First-principles data

formula	symmetry	case	theory	remark	energy of the overall reaction per atom removed [eV]
amorphous Al2O3 (7.2 F nm⁻²)	-	reaction Al* + 3 F* + 3 H(Me2amd)(g) → Al vacancy + Al(Me2amd)3(g) + 3 HF(g) (Me2amd = N,N'-dimethylacetamidinate) at a top Al atom (originally bonded to 2 O and 2 F), 1.11 nm² supercell	RPBE//r2SCAN+rVV10	r2SCAN+rVV10 missed its lab check on which materials etch; one patch of a glass that a learned potential made; the surface is metastable, as it has a lower form	3.30
fluorinated wurtzite ZnO(10-10), with 11.9 F per nm²	-	reaction Zn* + 2 F* + 2 NH3(g) → Zn vacancy + Zn(NH2)2(g) + 2 HF(g) at a top Zn atom (originally bonded to 4 F and 1 O), 1.34 nm² cell	rev-vdW-DF2//r2SCAN+rVV10	r2SCAN+rVV10 missed its lab check on which materials etch; the surface is metastable, as it has a lower form	3.22
glassy GaF3	-	reaction Ga* + 3 F* + SiCl4(g) → Ga vacancy + GaF2Cl(g) + SiFCl3(g) at a top Ga atom (originally bonded to 5 F), 1.39 nm² supercell	ωB97M-V//r2SCAN+rVV10	r2SCAN+rVV10 missed its lab check on which materials etch; one site of one small amorphous model	2.03
TiO2(s)	P42/mnm	etch reaction TiO2(s) + 4 Hacac(g) → Ti(acac)4(g) + 2 H2O(g)	rev-vdW-DF2//r2SCAN+rVV10	only r2SCAN+rVV10 has a lab check's verdict	0.77
α-AlF3(01-12) with one extra AlF3 formula unit	-	reaction Al* + 3 F* + 3 H(Me2amd)(g) → Al(Me2amd)3(g) + 3 HF(g) (Me2amd = N,N'-dimethylacetamidinate) at the added Al atom (originally bonded to 5 F), 1.92 nm² supercell	HSE06-D3(BJ)//r2SCAN+rVV10	r2SCAN+rVV10 missed its lab check on which materials etch	3.92
β-ZrF4(100) slab with one ZrF4 unit added	-	reaction Zr* + 4 F* + 4 CH4(g) → Zr(CH3)4(g) + 4 HF(g) at the added Zr atom (originally bonded to 6 F), 1.54 nm² supercell	r2SCAN+rVV10	this method missed its lab check on which materials etch	12.04
ZrF4(s)	C2/c	etch reaction ZrF4(s) + NH3(g) → ZrF4(NH3)(g)	r2SCAN+rVV10	-	1.53
amorphous HfO2 (6.7 F nm⁻²)	-	reaction Hf* + 4 F* + CO(g) → Hf vacancy + HfF4(CO)(g) at a top Hf atom (originally bonded to 5 F and 1 O), 1.19 nm² supercell	HSE06-D3(BJ)//r2SCAN+rVV10	not checked against measurements; one patch of a glass that a learned potential made; the surface is metastable, as it has a lower form	3.67
fluorinated monoclinic HfO2(-111), with 18.3 F per nm²	-	reaction Hf* + 4 F* + 3 HCl(g) → Hf vacancy + HfFCl3(g) + 3 HF(g) at a top Hf atom (originally bonded to already come out onto the surface, 6.3 Å from its site, and has 6 F), in a rebuilt form of the surface, 1.31 nm² cell	r2SCAN+rVV10	this method missed its lab check on which materials etch; the surface has many rebuilt forms, and lower ones may exist; the surface is metastable, as it has a lower form	3.41
bulk NiCl2	R-3m	etch reaction NiCl2(s) + 2 HI(g) → NiI2(g) + 2 HCl(g)	HSE06-D3(BJ)//r2SCAN+rVV10	only r2SCAN+rVV10 has a lab check's verdict	2.08
LaF3(s)	P-3c1	etch reaction LaF3(s) + 2 HCl(g) → LaFCl2(g) + 2 HF(g)	ωB97M-V//r2SCAN+rVV10	only r2SCAN+rVV10 has a lab check's verdict	4.77
CoCl2(10-14)	-	reaction Co* + 2 Cl* + 2 PEt3(g) → Co vacancy + CoCl2(PEt3)2(g) at a top Co atom (originally bonded to 5 Cl), 1.49 nm² supercell	rev-vdW-DF2//r2SCAN+rVV10	not checked against measurements; another spin state is close in energy; its electronic state is in doubt	-0.91
bulk ZnCl2	Pna21	etch reaction ZnCl2(s) + TMEDA(g) → ZnCl2(TMEDA)(g) (TMEDA = tetramethylethylenediamine)	HSE06-D3(BJ)//r2SCAN+rVV10	only r2SCAN+rVV10 has a lab check's verdict	-0.23
InF3(s)	R-3c	etch reaction InF3(s) + 2 HBr(g) → InFBr2(g) + 2 HF(g)	rev-vdW-DF2//r2SCAN+rVV10	only r2SCAN+rVV10 has a lab check's verdict	1.29
NiF2(110)	-	reaction Ni* + 2 F* + Sn(acac)2(g) → Ni vacancy + NiF(acac)(g) + SnF(acac)(g) at a top Ni atom (originally bonded to 5 F), 1.20 nm² supercell	RPBE//r2SCAN+rVV10	r2SCAN+rVV10 missed its lab check on which materials etch	1.60
SnO2(s)	P42/mnm	etch reaction SnO2(s) + 4 Hhfac(g) → Sn(hfac)4(g) + 2 H2O(g)	rev-vdW-DF2//r2SCAN+rVV10	only r2SCAN+rVV10 has a lab check's verdict	0.56
glassy HfF4	-	reaction Hf* + 4 F* + Hhfac(g) → Hf vacancy + HfF3(hfac)(g) + HF(g) at a top Hf atom (originally bonded to 6 F), 1.39 nm² supercell	r2SCAN+rVV10	this method missed its lab check on which materials etch; one site of one small amorphous model	2.86
In2O3(s)	Ia-3	etch reaction 1/2 In2O3(s) + 3 HCl(g) + 2 PMe3(g) → InCl3(PMe3)2(g) + 1.5 H2O(g)	r2SCAN+rVV10	-	-2.72
ZnF2(110) with one added ZnF2 unit	-	reaction Zn* + 2 F* + 2 Al(CH3)3(g) → Zn(CH3)2(g) + 2 AlF(CH3)2(g) at the added Zn atom (originally bonded to 5 F), 1.65 nm² cell	RPBE//r2SCAN+rVV10	r2SCAN+rVV10 missed its lab check on which materials etch	-1.70
YF3(010)	-	reaction Y* + 3 F* + 3 Hacac(g) → Y vacancy + Y(acac)3(g) + 3 HF(g) at a top Y atom (originally bonded to 8 F), 1.66 nm² supercell	RPBE//r2SCAN+rVV10	r2SCAN+rVV10 missed its lab check on which materials etch	2.89
LaCl3(10-10)	-	reaction La* + 3 Cl* + 3 Hacac(g) → La vacancy + La(acac)3(g) + 3 HCl(g) at a top La atom (originally bonded to 8 Cl), 1.96 nm² supercell	r2SCAN+rVV10	this method missed its lab check on which materials etch	4.14
ScF3(s)	Pm-3m	etch reaction ScF3(s) + 3 CH3OH(g) → Sc(OCH3)3(g) + 3 HF(g)	RPBE//r2SCAN+rVV10	only r2SCAN+rVV10 has a lab check's verdict	4.20
F-terminated β-Ga2O3(010) (11.6 F/nm²)	-	reaction Ga* + 3 F* + 3 Sn(acac)2(g) → Ga vacancy + Ga(acac)3(g) + 3 SnF(acac)(g) at a top Ga atom (originally bonded to 3 F and 2 O), 1.37 nm² supercell	RPBE//r2SCAN+rVV10	r2SCAN+rVV10 missed its lab check on which materials etch; the surface is metastable, as it has a lower form	0.35
bulk MgO	Fm-3m	etch reaction MgO(s) + 2 Hacac(g) → Mg(acac)2(g) + H2O(g)	rev-vdW-DF2//r2SCAN+rVV10	only r2SCAN+rVV10 has a lab check's verdict	0.23
MgCl2(10-14)	-	reaction Mg* + 2 Cl* + Hacnac(g) → Mg vacancy + MgCl(acnac)(g) + HCl(g) (acnac = 4-iminopent-2-en-2-olate) at a top Mg atom (originally bonded to 5 Cl), 1.56 nm² supercell	HSE06-D3(BJ)//r2SCAN+rVV10	r2SCAN+rVV10 missed its lab check on which materials etch	3.04